Computed values

[DFT (PBEsol)] Hf-Ta-Ru compound Hf3TaRu4 [P4/mmm], Sc_Hf defect (site 2 of 2), 1 out of 12: energy of substitution = -0.31 eV
[DFT (PBEsol)] Rh-Cu-Al compound RhCu2Al3 [P4/mmm], Si_Al defect (next to 6 Al, 4 Cu and 4 Rh), 1 out of 12: energy of substitution = 0.77 eV
[r²SCAN+rVV10] B20 cobalt monosilicide [P213], Nb_Co defect, 1 out of 16: energy of substitution = 2.71 eV
[PET-OMAD-S (machine-learned potential)] Hf-Pt-Al compound HfPtAl [P-62c], Sc_Hf defect, 1 out of 12: energy of substitution = -0.28 eV
[PET-MAD-S 1.6 (machine-learned potential)] Ba4CaNb3O12 (barium calcium niobium oxide) [Im-3m], Zr_Nb defect, 1 out of 6: energy of substitution = -2.25 eV
[AM05] Y-Rh-Sn compound YRh2Sn [I4/mmm], Al_Sn defect, 1 out of 8 (remark: doubtful: it includes the strain energy of another functional's geometry): energy of substitution = -0.21 eV
[r²SCAN+D3(BJ)] HfTe2 [P63mc], Ta substituting for Hf, 1 in 8 (remark: doubtful): energy of substitution = 2.00 eV
[r²SCAN+SOC] CaZnHf2N4 (calcium zinc hafnium nitride) [Cmcm], In_Zn defect, 1 out of 4: energy of substitution = 2.63 eV
[r2SCAN meta-GGA] Cu1 F1 S1 Sr1 [P4/nmm], As_S defect, 1 out of 8: energy of substitution = 1.71 eV
[optPBE-vdW] ordered SrMg0.8Zn0.2 [P4/mmm], Al_Zn defect, 1 out of 4 (remark: doubtful: it includes the strain energy of another functional's geometry): energy of substitution = 0.06 eV
[r2SCAN meta-GGA] AuCu2GaTe4 (gold copper gallium telluride) [I-42m], Si_Ga defect, 1 out of 4: energy of substitution = 0.68 eV
[HSE06 hybrid DFT] Ti2PdNiSi4 (titanium palladium nickel silicide) [Pm], W_Ti defect (7-fold site), 1 out of 8 (remark: doubtful: it includes the strain energy of another functional's geometry): energy of substitution = 2.26 eV
[vdW-DF-C09] In3GaS4 [P2/m], Se substituting for S (site 1 of 4), 1 in 16 (remark: doubtful: it includes the strain energy of another functional's geometry): energy of substitution = 0.36 eV
[LDA+SOC] UFeC2 [P4/nmm], Lu substituting for U, 1 in 8 (remark: doubtful: it includes the strain energy of another functional's geometry): energy of substitution = -0.47 eV
[SevenNet-l3i5 (machine-learned potential)] orthorhombic BeSiN2 [Pna21], Na substituting for Si, 1 in 8: energy of substitution = 9.62 eV
[MACE-MPA-0 (machine-learned potential)] Mn-Ga compound Mn2Ga5 [P4/mbm], vanadium-for-Mn substitution, 1 out of 12: energy of substitution = -0.09 eV
[GAM] V3P (vanadium phosphide) [Pm-3n], Se_P defect, 1 out of 8 (remark: doubtful: it includes the strain energy of another functional's geometry): energy of substitution = 2.24 eV
[DFT-LDA] As1 Ga6 P5 [P31m], N_P defect (site 1 of 2), 1 out of 15 (remark: doubtful: it includes the strain energy of another functional's geometry): energy of substitution = 0.53 eV
[DFT (PBEsol)] Mg2Zn5O7 [Imm2], Cu substituting for Zn (site 1 of 3), 1 in 10: energy of substitution = 2.61 eV
[rMS-RPBEl] Sc-Rh-Ni compound ScRh2Ni [P4/mmm], Pt_Ni defect, 1 out of 8 (remark: doubtful: it includes the strain energy of another functional's geometry): energy of substitution = -1.02 eV
[r2SCAN meta-GGA] KSnH (potassium tin hydride) [P-1], As_Sn defect, 1 out of 12: energy of substitution = 0.26 eV
[r²SCAN+SOC] Ru-Pd-Ga compound Ru5PdGa6 [C2/m], Pb_Ga defect (next to 6 Ga, 1 Pd and 7 Ru), 1 out of 12 (remark: doubtful: it includes the strain energy of another functional's geometry): energy of substitution = 2.28 eV
[r²SCAN+rVV10] Ag2 In2 S3 Te1 [C2], As_S defect (site 2 of 2), 1 out of 12 (remark: doubtful: it includes the strain energy of another functional's geometry): energy of substitution = 1.68 eV
[DFT (PBEsol)] Mg-Cu-Bi compound MgCu4Bi [F-43m], Pt_Cu defect, 1 out of 16: energy of substitution = -0.84 eV
[r²SCAN+D4] AgC4NH3I [P-1], Ga_C defect (site 3 of 4), 1 out of 16 (remark: doubtful: it includes the strain energy of another functional's geometry): energy of substitution = 2.37 eV
[r2SCAN meta-GGA] CsReF8 [P4/nmm], Rb substituting for Cs, 1 in 4: energy of substitution = 0.16 eV
[r²SCAN+D3(BJ)] S5 Se3 Ta1 W3 [P3m1], Mo_W defect (site 1 of 3), 1 out of 9: energy of substitution = -0.24 eV
[r2SCAN meta-GGA] Ti2Ta2Ru3Cu [R3m], Ag substituting for Cu, 1 in 4: energy of substitution = 1.03 eV
[DFT (PBEsol)] MnHfAs2 (manganese hafnium arsenide) [P-3m1], Sb_As defect (next to 3 Hf and 3 Mn), 1 out of 16: energy of substitution = 0.76 eV
[r²SCAN+D3(BJ)-ATM] As2 Ga1 In3 P2 [R3m], Sn_P defect (site 1 of 4), 1 out of 12: energy of substitution = 1.92 eV
[r²SCAN+D3(BJ)] Mo3 Se7 Te1 V1 [Cm], As_Se defect (site 3 of 5), 1 out of 28: energy of substitution = 1.40 eV
[PET-OMAD-S (machine-learned potential)] Ga3AlAs3Sb [R3m], Se substituting for As (site 2 of 3), 1 in 12: energy of substitution = -0.19 eV